With HISS, we obtain for an N vacancy near the interface of SiO2 on Si3N4 (model 2) (3-coordinated site (all Si) in amorphous Si₃N₄, 4.9 Å away from interface 2) (remark: one site in one model; the glass itself may hold the carrier; not converged with the cell's size; the same calculation in HSE06 missed its lab check) an E(-1/-3) − E_V, with E_V of amorphous Si₃N₄ of 4.29 eV.
Calculations on an ordered monolayer of the phosphonic acid C18H39O3P (R-PO(OH)2 → RPO3H* + H*, R = octadecyl, H* on a surface anion) on bare tetragonal SrTiO3(001), TiO2-ended (2-molecule cell, 2.2 molecules/nm²) with rev-vdW-DF2 yield a number of gauche dihedrals in the tail chains of 0 per cell, an average number of bonds between adsorbate and surface, N_b of 2 per molecule and an average O–Ti bond length (molecule–surface) of 1.98 Å.
With rev-vdW-DF2, we obtain for an atomic F overlayer on the mixed Al–Ru-terminated (110) facet of RuAl (F areal density 5.3 atoms nm⁻²) (remark: this method missed its lab check on pure metals) a mean adsorption energy per adsorbed F atom with respect to gaseous HF minus 0.5 H₂, negative = exothermic of -1.04 eV.
Calculations on Si₂H₆ on pristine hexagonal wurtzite ZnO(10-10) (molecular adsorption, coverage 0.75 nm⁻²) with r2SCAN+rVV10 (remark: not checked against measurements; at best metastable, as a reacted form is lower in r2SCAN+rVV10) yield an adsorption energy E_ads (negative = exothermic) of -0.84 eV.
Calculations on N on Si's site near the interface of pseudomorphic Si0.75Ge0.25 on Si(001) (0.3 Å into the Si from interface 1, at a site bonded to 4 Si) with HSE06 (remark: one site in one model) yield a net spin polarization N↑ − N↓ in charge state -1 of 0.00 μ_B, a distance from the N atom to its nearest bonded neighbor, Si, in the -1 charge state of 1.811 Å and an IAO charge of the N atom, charge state -1 of -0.99 e.
With LAK on r2SCAN geometries, we obtain for an O atom (bonded to 2 In and 1 Ga; 3.11 Å from the defect) at an O vacancy (charge +2; the missing O was bonded to 1 In and 2 Ga; nearest metals In at 2.2 Å, Ga at 2.4 Å, Ga at 3.2 Å, In at 3.7 Å and Ga at 3.8 Å) in amorphous multicomponent oxide with In, Ga and Zn cations in a mole ratio of 3:2:1 (remark: such values missed their lab check; a learned potential made the glass) a ¹⁷O C_Q of 3.18 MHz.
With LAK on r2SCAN geometries, we obtain for an O atom (neighbours Zn at 1.99 Å (which has 4 O), Zn at 2.02 Å (3 O), In at 2.08 Å (4 O), Zn at 2.20 Å (4 O); 2.52 Å from the defect) at an O vacancy holding one H (charge +1; as H on metal; the missing O was bonded to 1 In and 3 Zn; nearest metals Zn at 1.7 Å, In at 1.9 Å, Zn at 2.2 Å, Zn at 2.7 Å and In at 3.3 Å) in amorphous indium zinc oxide with an atomic In:Zn ratio of 1:2 (remark: such values missed their lab check; a learned potential made the glass) a ¹⁷O C_Q of -1.94 MHz and an EFG asymmetry parameter η of 0.71.
Calculations on dissociation of adsorbed Si₂Cl₆ into 2 SiCl₃* on Si-terminated Mo₃Si(110) precovered with 3.0 CO nm⁻² (periodic surface cell of 1.35 square nanometres) with r2SCAN+rVV10//rev-vdW-DF2 (remark: the same calculation in rev-vdW-DF2 missed its lab check on clean surfaces' barriers; DFT didn't follow the whole path) yield a forward barrier E_a,fwd, referenced to the adsorbed reactant of 0.98 eV.
Calculations on the reaction O-H* + VCl4 → O-VCl3* + HCl (first ligand exchange) on hydroxylated HfO₂ (monoclinic) (-111), 2.3 terminal + 2.3 bridging OH/nm^2 (1.31 nm² simulation cell) with r2SCAN+rVV10 (remark: other bonds change too) yield a d(V-O) of the new bond, product of 1.67 Å.
With LAK on r2SCAN geometries, we obtain for an O atom (neighbours In at 2.05 Å (which has 5 O), In at 2.07 Å (3 O), In at 2.19 Å (5 O); 2.92 Å from the defect) at an O vacancy with one H 3.3 Å away (charge 0; as H on metal; the missing O was bonded to 1 In, 1 Ga and 1 Zn; the metals nearest to the vacant site are In at 1.7 Å, Zn at 2.1 Å, In at 2.2 Å, Ga at 3.4 Å and In at 3.5 Å) in amorphous multicomponent oxide with In, Ga and Zn cations in a mole ratio of 2:1:2 (remark: not checked against measurements; a learned potential made the glass; this form is never the stable one in HSE06) an isotropic hyperfine interaction constant of the ¹⁷O nucleus of -34.4 MHz, a smallest-magnitude principal value of the ¹⁷O hyperfine tensor of -19.7 MHz, a principal ¹⁷O HFCC (middle in magnitude) of -20.1 MHz and a ¹⁷O hyperfine principal value (largest in magnitude) of -63.4 MHz.
With PBEsol, we obtain for Hf₀.₂₅Zr₀.₇₅O₂ in the tetragonal P42/nmc structure with Y replacing 6.25% of the cations, charge-balanced by vacancies on 1.56% of the O sites (no applied stress, one SQS realization with cell contents Zr₂₃Hf₇Y₂O₆₃) a min(a_pc, b_pc, c_pc) of 5.078 Å, an intermediate pseudo-cubic cell parameter of 5.086 Å and a largest of the three pseudocubic cell lengths of 5.157 Å.
Calculations on a Zn atom (bonded to 4 O; 3.07 Å from the defect) at an O vacancy with one H 3.1 Å away (charge -1; as H on metal; the missing O was bonded to 2 Ga and 1 Zn; the metals nearest to the vacant site are In at 1.8 Å, Zn at 2.1 Å, Ga at 2.7 Å, In at 3.0 Å and Ga at 3.1 Å) in amorphous In-Ga-Zn oxide (In:Ga:Zn = 1:1:2) with LAK on r2SCAN geometries (remark: such values missed their lab check; a learned potential made the glass; it may ionize in a larger cell; metals trap two of the electrons, and in HSE06 such forms are almost never as stable as charge +1) yield a zinc-67 quadrupolar coupling C_Q of -18.5 MHz.
With RPBE, we obtain for diffusion of S along the coincidence interface between Cu(111) and N-terminated TiN(111) (periodic interface cell with 4:3 surface cells, 30° between the lattices, TiN strain -2.4% × -2.4%) (remark: the same calculation in r2SCAN missed its lab check; an idealized interface) an energy difference between substitutional S and the most stable state of S there of 0.04 eV and a relative energy of the substitutional S–vacancy pair on Cu sites, referenced to the most stable S state there of 0.00 eV.
With HSE06, we obtain for Ga on Si's site next to interstitial Mn in diamond cubic Si (Fd-3m) (charge 0, spin 2, about Cs symmetry, nucleus: Mn with 9 Si at 2.45 to 2.80 Å and 1 Ga at 2.49 Å, part of the defect and with the most spin) (remark: not checked against measurements) a ⁵⁵Mn quadrupole coupling constant C_Q of -29.4 MHz and an EFG asymmetry parameter η of 0.29.
Calculations on the reaction IrCl3* → IrCl2* + Cl* on Ir(111) precovered with 7.8 Si per nm² (1.03 nm² cell) with optB88-vdW//rev-vdW-DF2 (remark: the same calculation in rev-vdW-DF2 missed its lab check on clean surfaces' barriers; the surface itself rearranges; a pose with a barely broken bond is lower; an adsorbed state may be short-lived; it may split as it lands) yield a forward barrier E_a,fwd, referenced to the adsorbed reactant of 0.12 eV.
With r2SCAN+rVV10 on rev-vdW-DF2 geometries, we obtain for an ordered monolayer of the carboxylic acid C19H38O2 (R-COOH → RCOO* + ½ H2, R = octadecyl) on bare θ-TaN(0001), Ta termination (2-molecule cell, 3.84 molecules/nm²) (remark: this kind of calculation missed its lab check; such changes were mostly too negative; a carboxylate has bent over, and binds through its carbon too; a packing with broken molecules is lower, so the layer may not last) a work function shift ΔΦ on coating of -2.55 eV.
With HSE06, we obtain for platinum replacing silicon (PtSi) in 3C-silicon carbide (F-43m, no. 216) (3C polytype, charge -1, spin 3/2, about Td symmetry, nucleus: Si with 4 C at 1.85 to 1.90 Å, 3.1 Å from the atom with the most spin, mean of 12 alike) a Voronoi atomic spin population ρ of 0.031 electrons, a p-orbital spin population in the atom's PAW sphere of -0.001 electrons and a N_d↑ − N_d↓ in the atom's PAW sphere of 0.011 electrons.
With r2SCAN+rVV10, we obtain for the reaction As-Se + HCl → As-Cl + H-Se of one molecule with one As-Se bond in As₂Se₃ (amorphous) (representative scissile bond of 2.41 Å, attacked As center 3-fold coordinated by Se, departing Se 2-fold by As with a bond angle of 93°) (remark: a learned potential made the glass) a zero-point energy correction to the pre-reaction complex energy (relative to the free gas and the empty glass) of 0.03 eV and a zero-point contribution to the energy of reaction (referenced to the isolated molecule and pristine glass) of 0.04 eV.
Calculations on Pb on Ga's site in zinc-blende GaP (F-43m) with HSE06 (remark: spin-orbit coupling matters here, and is left out; this method missed its lab check) yield a (1+/0) thermodynamic transition level above the valence band edge of 1.68 eV, a donor ionization energy (1+/0) of 0.58 eV, an acceptor ionization energy (0/1−) of 1.96 eV and a (0/1−) thermodynamic transition level below the conduction band edge of 0.30 eV.
With DD-RSH-CAM, we obtain for Mn on Ba's site in tetragonal BaTiO3 (P4mm) (remark: the perfect host is probably unstable at 0 K; not converged with the cell's size; less sure for a partly filled d or f shell; a charge may not be stable; the carriers may be the host's own; this method missed its lab check) a (2+/1+) thermodynamic transition level above the valence band edge of 0.24 eV and a (2+/1+) thermodynamic transition level below the conduction band edge of 4.07 eV.
With HSE06, we obtain for polar orthorhombic (Pca21) ZrO2 with Ce on 12.5% of the cation sites, with the dopants filling adjacent cation planes in turn, normal to the polar phase's a axis (stress-free, Zr28Ce4O64 cell, single domain, axis 1 the long one and 3 along the polarization as counted from fluorite) (remark: not checked against measurements) a C44 of 85 GPa, a C55 of 74 GPa and a C66 of 108 GPa.
Calculations on the perovskite modification of KTaO₃ ((111) film at 0% biaxial strain, space group Pm-3m, pseudocubic axes a ≤ b ≤ c) with PBEsol (remark: the same calculation in r2SCAN+rVV10 missed its lab check; r2SCAN+rVV10 missed a lab check of how strain shifts anatase's soft mode; the soft mode is very sensitive to the pseudopotentials) yield a polar soft-mode frequency ω_SM along a of 73 cm-1, a frequency of the b-polarised soft phonon of 73 cm-1, a frequency of the soft mode polarized along c of 73 cm-1, a ratio of the soft-mode dielectric strength to the ionic permittivity along a of 0.97, a soft-mode fraction of the ionic dielectric constant along b of 0.97 and a soft-mode fraction of the ionic dielectric constant along c of 0.97.
With PBEsol, we obtain for orthorhombic antipolar Hf₀.₂₅Zr₀.₇₅O₂ (space group No. 61, Pbca) containing gallium on 12.5% of its cation sites and charge-balancing oxygen vacancies on 3.12% of its O sites (no applied stress, one SQS realization with cell contents Zr₂₁Hf₇Ga₄O₆₂) (remark: not checked against measurements; the polar phase is strongly distorted) an energy relative to the polar o-phase (Pca2_1) of 18.6 meV per formula unit.
With r2SCAN-D4//ωB97X-D3(BJ), we obtain for the gas-phase dissociative ionization e⁻ + Si(NMe2)2(OH) → Si(NMe2)(OH) + NMe2⁺ (rearranged) + 2 e⁻ (remark: not checked against measurements) an E_th (thermochemical, 0 K) of 7.89 eV.
With all-electron r2SCAN ΔSCF on r2SCAN+rVV10 geometries, we obtain for a B atom (bonded to 3 Br) of gaseous boron tribromide (BBr3) (isolated molecule) a B 1s binding energy shift relative to B bonded to 3 Cl in gas-phase BCl₃ of -0.72 eV.
Calculations on the oxygen interstitial (O_i) in the vicinity of the monolayer MoS₂/a-Al₂O₃ interface (5.5 Å into the amorphous Al2O3 from interface 1, bonded to 2 Al + 1 O at charge +1, bonded to 3 Al at charge -2, Fermi level at the VBM of monolayer MoS2, against O2 molecules) with HISS (remark: one site in one model; not checked against measurements) yield a formation energy of the defect with charge q = +1 of 0.30 eV and a formation energy of the defect with charge q = 0 of 0.49 eV.
With r2SCAN-D4//ωB97X-D3(BJ), we obtain for the gas-phase ligand exchange Ru(MeCp)2 + AlCl3 → Ru(MeCp)Cl + Al(MeCp)Cl2 (remark: not checked against measurements) a H(TS) − ΣH(isolated starting reactants) at 298 K for step 1 of 2 on the singlet path of 36.8 kJ/mol.
With harmonic transition-state theory on r2SCAN+rVV10//rev-vdW-DF2, we obtain for the reaction CoCp(CO)2* → Co(cyclo[CCHCHCHCH])(CO)2* + H* on Co/Si-terminated CoSi(100) precovered with 1.9 (Cp) per nm² (periodic surface cell of 1.56 square nanometres) (remark: the same calculation in rev-vdW-DF2 missed its lab check on clean surfaces' barriers; the slab's lower magnetic state isn't used; may be too fast, as any rise to the separated fragments isn't counted) a log10 γ (reaction probability per gas-phase collision with the surface, no blocking by the layer, 300 °C) of 0.0.
Calculations on an ordered monolayer of the carboxylic acid C12H25NO2 (R-COOH → RCOO* + ½ H2, R = 11-aminoundecyl) on clean TiN(100) surface (2-molecule cell, 4.48 molecules/nm²) with optB88-vdW on rev-vdW-DF2 geometries (remark: not checked against measurements) yield an energy of reaction per attached molecule starting from the unfunctionalised substrate and the gas (negative if downhill) of -3.82 eV.
Calculations on the reaction O-WF5* + iPrOH → O-WF4(OiPr)* + HF (co-reactant's ligand exchange; following O-H* + WF6 → O-WF5* + HF; the grafted W is bonded to one O of the surface) on SiO₂(101) (α-cristobalite, 4.9 single silanols/nm²) (computational cell spanning 1.63 nm^2) with r2SCAN+rVV10 yield a d(W–O) of the new bond in the product of 1.81 Å.
Calculations on the protonolysis reaction Sn(CH₃O)₂(CH₃)₂(g) + CH₃OH(g) → Sn(CH₃O)₃(CH₃)(g) + CH₄(g) with transition-state theory with Eckart tunneling on PBE0-D3(BJ)//ωB97X-D3(BJ) (remark: the same calculation in ωB97M-V missed its lab check on rates) yield a log₁₀ of the rate coefficient in cm³ molecule⁻¹ s⁻¹ at 100 °C in the high-pressure limit of -30.7, a log₁₀ of the rate coefficient in cm³ molecule⁻¹ s⁻¹ at 200 °C in the high-pressure limit of -27.4, a log₁₀ of the rate coefficient in cm³ molecule⁻¹ s⁻¹ at 300 °C in the high-pressure limit of -25.2 and a log₁₀ of the rate coefficient in cm³ molecule⁻¹ s⁻¹ at 400 °C in the high-pressure limit of -23.6.
With TASK on r2SCAN geometries, we obtain for α-Ga2O3 (R-3c) with F on 2.08% of the O sites (1.3×10²¹ cm⁻³) (periodic array of neutral dopants, at the undoped r2SCAN lattice, no spin-orbit coupling) (remark: the same calculation in HSE06 missed its lab check) an E_F − E_V of 5.704 eV, an electron conductivity effective mass of 0.448 mₑ and an ω_p (unscreened) of 2.00 eV.